Simulation summary

OFR2 run on WMo₂SnS₈ (P3m1), neutral Mo vacancy (site 2 of 2), supercell size: 36 atoms finished: density of states within about 0.4 eV of the Fermi level = 0.140 states/eV per atom